Calculated properties

Task: estimate the r²SCAN+rVV10 result for triclinic Rb₂Se₃Ti [P-1, #2].
Answer: nearest-neighbour bond length d(Ti–Se) 2.33 Å and nearest-neighbour bond length d(Rb–Se) 3.42 Å

Task: estimate the r2SCAN meta-GGA result for tetragonal Ga₃Ni₄PdY₂ [P-4m2, #115].
Answer: average volume of yttrium atoms by Bader partitioning 15.1 Å^3, average volume of nickel atoms by Bader partitioning 15.6 Å^3, average volume of palladium atoms by Bader partitioning 19.0 Å^3 and average volume of gallium atoms by Bader partitioning 16.0 Å^3